## orthorhombic Y2Se2S (Immm)
phonons at Γ and the response to a field (r2SCAN) results
static permittivity entered in the AMSET transport calculation: 14.9
effective polar optical phonon energy ħω_po: 34 meV

## rhombohedral CdInAsS (R3m)
phonons at Γ and the response to a field (r2SCAN+rVV10) results
static permittivity entered in the AMSET transport calculation: 12.1
effective polar optical phonon energy ħω_po: 33 meV

## rhombohedral yttrium indium selenide (Y3InSe6) (R3)
phonons at Γ and the response to a field (r2SCAN) results
static permittivity entered in the AMSET transport calculation: 18.5
effective polar optical phonon energy ħω_po: 26 meV

## monoclinic AsSe2 (P21), temperature: 600, carriers: holes, doping: 19
phonons at Γ and the response to a field (r2SCAN+rVV10) results
static permittivity entered in the AMSET transport calculation: 14.2
effective polar optical phonon energy ħω_po: 16 meV